[PET-OMat-S (machine-learned potential)] MnCo4Ge6 (I-42m): bulk modulus = 144 GPa
[PBEsol] AgAuHg2S2 (P-1, triclinic): bulk modulus = 32 GPa
[MACE-MPA-0 (machine-learned potential)] Ti2Mn3Te4 (Cm, monoclinic): bulk modulus = 42 GPa
[GFN1-xTB (tight binding)] Al5Ga3P4As4 (Cm, monoclinic): bulk modulus = 49 GPa
[HSE06] Cd2AlIn3O8 (R-3m, rhombohedral): bulk modulus = 154 GPa
[r²SCAN] K4AuCuP2 (C2/m, monoclinic): bulk modulus = 27 GPa
[PET-OMat-S (machine-learned potential)] MnFe3Ni6 (P21/m, monoclinic): bulk modulus = 170 GPa
[r²SCAN] PbCd3Se4 (Cm, monoclinic): bulk modulus = 32 GPa
[PBEsol] Ca3Ni2Sn4 (C2/m, monoclinic): bulk modulus = 59 GPa
[r²SCAN] Ga5P2As2Sb (C2, monoclinic): bulk modulus = 73 GPa
[PBEsol] Ca3Mg2Al7 (C2/m, monoclinic): bulk modulus = 55 GPa
[PBEsol] Mn4Co3Ni (I4/mmm, tetragonal): bulk modulus = 205 GPa
[r²SCAN] Cd3AlGa2As3Se3 (Cm, monoclinic): bulk modulus = 61 GPa
[PET-OMat-S (machine-learned potential)] Fe5PtPd4 (P4/mmm, tetragonal): bulk modulus = 149 GPa
[PBEsol] Sc3O (R-3c): bulk modulus = 93 GPa
[PBEsol] LaYRu2Si2 (P4mm): bulk modulus = 92 GPa
[HSE06] CaNb2Ru3 (P4/mmm, tetragonal): bulk modulus = 149 GPa
[PBEsol] Cs2TaF2Br4 (C2/m): bulk modulus = 9 GPa
[SevenNet-0 (machine-learned potential)] Mn4Co3CuZn8 (Fmmm): bulk modulus = 90 GPa
[LDA] Ba2Sr2P2O (I4/mmm): bulk modulus = 55 GPa
[PET-OMat-S (machine-learned potential)] CoPt4Ni (P4/mmm, tetragonal): bulk modulus = 208 GPa
[PET-OMat-S (machine-learned potential)] FePd4Ni7 (P2/m): bulk modulus = 151 GPa
[MACE-MPA-0 (machine-learned potential)] La8Al2Sb2SeS3 (C2/m, monoclinic): bulk modulus = 56 GPa
[PET-MAD-S 1.6 (machine-learned potential)] CuCd2AlS4 (I-4, tetragonal): bulk modulus = 70 GPa